DFT results

freestanding (011)-oriented HfO2 thin film 8 cation layers thick, cut from the ferroelectric orthorhombic Pca2_1 phase, polar axis [001], positive face: F⁻ added, negative face: O → F, 1 each per 37 Å² | HSE06 on r2SCAN+rVV10 geometries (remark: not checked against measurements; the k-mesh can miss a band edge) | electron affinity from the bulk CBM at the positive polar surface 3.40 eV | electron affinity χ of the negatively poled surface, referenced to the bulk conduction band minimum 1.17 eV
freestanding (111)-oriented Hf0.5Zr0.5O2 thin film 5 cation layers thick, cut from the ferroelectric orthorhombic Pca2_1 phase, polar c axis, alternating Hf and Zr planes, 1×2 supercell, 1 OH⁻ adsorbed on the positive surface and 1 H⁺ on the negative surface per 91 Å² cell | r2SCAN+rVV10 (remark: not checked against measurements; sensitive to the arrangement of H; the k-mesh can miss a band edge) | electron affinity from the bulk CBM at the positive polar surface 2.08 eV | electron affinity χ of the negatively poled surface, referenced to the bulk conduction band minimum 2.79 eV
slab model of the tetragonal ZrO2 (112) surface (P42/nmc, free-standing, 8 cation layers), indices for (a, b, c) = (3.6, 3.6, 5.2) Å, 3 NH3(ads) per 37 Å² on each side | r2SCAN+rVV10 (remark: not checked against measurements; it may have no barrier to the lower form; some molecules are loosely bound and turn easily; sensitive to the arrangement of H; only metastable; the k-mesh can miss a band edge) | electron affinity from the bulk CBM, averaged over both surfaces 0.93 eV